| compound | space group | system | functional | substitution energy E_sub [eV] |
|---|---|---|---|---|
| CuAlGeSe4 | I-4 | Zn substituting for Al, 1 in 5 | MACE-MPA-0 (machine-learned potential) | 0.95 |